| crystal | method | remark | result |
|---|---|---|---|
| amorphous HfO2 with a crystalline Ir3Cr overlayer | r2SCAN | a learned potential made the glass | work function of the parted electrode 5.318 eV; unrelaxed work of separation 1.919 J/m² |
| crystalline PdV on amorphous Al2O3 with 4.5 O/nm² between them | r2SCAN | a learned potential made the glass | work function of the parted electrode 5.310 eV; unrelaxed work of separation 2.361 J/m² |
| amorphous HfSiO4 with a Ti3Sb overlayer | r2SCAN | a learned potential made the glass | work function of the parted electrode 3.726 eV; unrelaxed work of separation 1.226 J/m² |
| amorphous ZrO2 with a BeSi overlayer | r2SCAN | a learned potential made the glass | work function of the parted electrode 4.132 eV; unrelaxed work of separation 3.333 J/m² |
| amorphous ZrO2 with a crystalline Zr3MoN4 overlayer, with 4.5 interfacial O atoms per nm² | r2SCAN | a learned potential made the glass | work function of the parted electrode 5.869 eV |
| amorphous ZrO2 with a SnY overlayer | r2SCAN | a learned potential made the glass | work function of the parted electrode 3.037 eV; unrelaxed work of separation 2.527 J/m² |
| amorphous Al2O3 with a largely disordered Au3Ca overlayer, with 2 interfacial O atoms per nm² | r2SCAN | a learned potential made the glass | work function of the parted electrode 3.237 eV; unrelaxed work of separation 2.170 J/m² |
| largely disordered Be3Mo on amorphous Al2O3 with 2 O/nm² between them | r2SCAN | a learned potential made the glass | work function of the parted electrode 4.453 eV; unrelaxed work of separation 3.312 J/m² |
| crystalline Zr3TaN4 on amorphous ZrO2 | r2SCAN | a learned potential made the glass | work function of the parted electrode 2.514 eV; unrelaxed work of separation 2.571 J/m² |
| largely disordered Hf3Ru on amorphous Al2O3 with 7 O/nm² between them | r2SCAN | a learned potential made the glass | work function of the parted electrode 3.799 eV |
| amorphous Al2O3 with a crystalline Zr3MoC4 overlayer, with 2 interfacial O atoms per nm² | r2SCAN | a learned potential made the glass | work function of the parted electrode 4.528 eV; unrelaxed work of separation 3.438 J/m² |
| amorphous ZrO2 with a crystalline Ti3Ir overlayer, with 7 interfacial O atoms per nm² | r2SCAN | a learned potential made the glass | work function of the parted electrode 4.323 eV; unrelaxed work of separation 4.104 J/m² |
| amorphous HfO2 with a RhRu overlayer | r2SCAN | a learned potential made the glass | work function of the parted electrode 4.557 eV; unrelaxed work of separation 1.872 J/m² |
| Zr3Os on amorphous ZrO2 | r2SCAN | a learned potential made the glass | work function of the parted electrode 3.426 eV; unrelaxed work of separation 3.923 J/m² |
| amorphous HfO2 with a largely disordered IrTi overlayer, with 7 interfacial O atoms per nm² | r2SCAN | a learned potential made the glass | work function of the parted electrode 4.942 eV |
| amorphous ZrO2 with a crystalline MoTiC2 overlayer, with 2 interfacial O atoms per nm² | r2SCAN | a learned potential made the glass | work function of the parted electrode 4.800 eV; unrelaxed work of separation 3.535 J/m² |
| amorphous HfO2 with a crystalline Zr3NbN4 overlayer, with 2 interfacial O atoms per nm² | r2SCAN | a learned potential made the glass | work function of the parted electrode 4.821 eV; unrelaxed work of separation 4.119 J/m² |
| amorphous HfO2 with a crystalline Zr3Tl overlayer, with 2 interfacial O atoms per nm² | r2SCAN | a learned potential made the glass | work function of the parted electrode 3.744 eV; unrelaxed work of separation 3.604 J/m² |
| amorphous HfO2 with a Ba3V overlayer | r2SCAN | a learned potential made the glass | work function of the parted electrode 2.404 eV |
| amorphous HfO2 with a crystalline Nb3ZrN4 overlayer, with 7 interfacial O atoms per nm² | r2SCAN | a learned potential made the glass | work function of the parted electrode 5.753 eV |
| amorphous Al2O3 with a crystalline Pd3Mo overlayer, with 7 interfacial O atoms per nm² | r2SCAN | a learned potential made the glass | work function of the parted electrode 5.581 eV; unrelaxed work of separation 2.281 J/m² |
| amorphous HfO2 with a Ni3Lu overlayer | r2SCAN | a learned potential made the glass | work function of the parted electrode 3.386 eV; unrelaxed work of separation 3.011 J/m² |
| amorphous HfO2 with a crystalline TaZr overlayer, with 7 interfacial O atoms per nm² | r2SCAN | a learned potential made the glass | work function of the parted electrode 3.607 eV; unrelaxed work of separation 2.886 J/m² |
| amorphous HfO2 with a largely disordered CaMg overlayer, with 4.5 interfacial O atoms per nm² | r2SCAN | a learned potential made the glass | work function of the parted electrode 3.137 eV |